According to DFT (r2SCAN), a (001) slab of Nb<sub>3</sub>V<sub>2</sub>Mn<sub>7</sub> in P4/mmm has a surface formation energy of 2.22 J/m².